DFT results

At the ωB97M-V//ωB97X-D3(BJ) level, gaseous AsH2I (name: iodoarsine) (remark: not checked against measurements; probably a little low, as the bonds to iodine come out too short) shows a vertical electron affinity of 0.20 eV and an anion vertical detachment energy of 2.32 eV.

According to CCSD(T)//ωB97X-D3(BJ), gaseous CaI (name: calcium monoiodide) (remark: not checked against measurements; probably a little low, as the bonds to iodine come out too short) has a vertical electron affinity of 1.31 eV and an anion vertical detachment energy of 1.39 eV.

At the B2GP-PLYP-D3(BJ)//ωB97X-D3(BJ) level, gaseous WF2Cl2 (name: dichlorodifluorotungsten) (remark: not checked against measurements; spin-contaminated) shows a vertical electron affinity of 1.07 eV.

At the r²SCAN-D4//ωB97X-D3(BJ) level, gaseous CFCl2I (name: dichlorofluoroiodomethane) (remark: not checked against measurements) shows a vertical electron affinity of 0.66 eV, an adiabatic electron affinity of 1.85 eV and an anion vertical detachment energy of 2.72 eV.

At the ωB97M-V//ωB97X-D3(BJ) level, gaseous PbOCl (name: chlorooxolead) (remark: not checked against measurements; unsure, as CCSD(T) disagrees) shows a vertical electron affinity of 2.48 eV.

According to CCSD(T)//ωB97X-D3(BJ), gaseous GeBrI (name: bromoiodogermylene) (remark: not checked against measurements; probably a little low, as the bonds to iodine come out too short) has a vertical electron affinity of 1.51 eV and an anion vertical detachment energy of 1.89 eV.

At the B2GP-PLYP-D3(BJ)//ωB97X-D3(BJ) level, gaseous Ta(NH2)2 (name: diamidotantalum) (remark: not checked against measurements; spin-contaminated) shows a vertical electron affinity of 0.00 eV, an adiabatic electron affinity of 0.16 eV and an anion vertical detachment energy of 0.33 eV.

At the CCSD(T)//ωB97X-D3(BJ) level, gaseous AsN (name: arsenic mononitride) (remark: not checked against measurements) shows a vertical electron affinity of 0.14 eV, an adiabatic electron affinity of 0.33 eV and an anion vertical detachment energy of 0.32 eV.